r2SCAN+D3(BJ) gives a sheet of ThNAt in P4/nmm (3 layers) an electron effective mass of 0.55 mₑ.
r²SCAN predicts that K<sub>4</sub>Pd<sub>2</sub>TeSe<sub>3</sub> in Cm has an electron effective mass of 0.63 mₑ.
GGA-PBEsol predicts that Zn<sub>3</sub>Se<sub>2</sub>Te in P31m has an electron effective mass of 0.09 mₑ.
r²SCAN predicts that Mg2Cd8S6Te3Se in Pm has an electron effective mass of 0.15 mₑ.